{"formula": "CaCdF4", "sg": "Pmmn", "case": "2 + 2 superlattice", "xc": "GGA-PBEsol", "direction-averaged optical dielectric constant": 2.592, "average κL at room temperature [W/mK]": 3.238, "isotropic average of the lattice thermal conductivity tensor at room temperature in the absence of isotopic disorder [W/mK]": 3.244, "long-wavelength index of refraction (isotropic average)": 1.610}
{"formula": "HInS2", "sg": "R3m", "xc": "PBEsol+D3(BJ)", "elastic stiffness coefficient c44 [GPa]": -2.44}